DFT results

[DFT (LDA)] CsYIn₂I₆ [R3, no. 146]: mean atomic volume = 43.9 A^3/atom
[DFT-PBEsol] Cd₄HgZnTe₆ [P3m1, no. 156]: mean atomic volume = 33.2 A^3/atom
[DFT-PBEsol] Sr₄CaCdO₆ [C2/m, no. 12]: mean atomic volume = 15.5 A^3/atom
[SevenNet-0+D3(BJ) (machine-learned potential)] InGaP₂ [P3m1, no. 156], at 1 GPa: mean atomic volume = 22.4 A^3/atom